DFT results

PBE predicts that SnSi5C6 (space group Cm) (-3% biaxial strain in the (001) plane) has a unit cell dimension a of 5.341 Å, a unit cell dimension b of 9.250 Å, a lattice constant c of 5.518 Å, a calculated density of 4.262 g/cc, an average nearest-neighbour interatomic distance of 1.874 Å and a shortest center-to-vertex distance in the C coordination polyhedron of 1.833 Å.
PBE predicts that VNb2TaO8 (space group Cmmm) has a unit cell dimension a of 6.775 Å, a unit cell dimension b of 6.844 Å, a lattice constant c of 6.026 Å, a calculated density of 6.486 g/cc and an average nearest-neighbour interatomic distance of 2.006 Å.
PBE predicts that RuPtCu2Al8 (space group C2) (-0.5% biaxial strain in the (001) plane) has a unit cell dimension a of 7.901 Å, a unit cell dimension b of 6.014 Å, a lattice constant c of 7.952 Å, a calculated density of 5.723 g/cc, an average nearest-neighbour interatomic distance of 2.557 Å and a shortest center-to-vertex distance in the Cu coordination polyhedron of 2.513 Å.
PBEsol gives Cs4LiAgV2O8 (space group Cm) (-3% uniaxial strain along [100]) a unit cell dimension a of 12.00 Å, a unit cell dimension b of 6.047 Å, a lattice constant c of 8.438 Å, a calculated density of 4.754 g/cc, an average nearest-neighbour interatomic distance of 2.083 Å and a shortest center-to-vertex distance in the Li coordination polyhedron of 1.932 Å.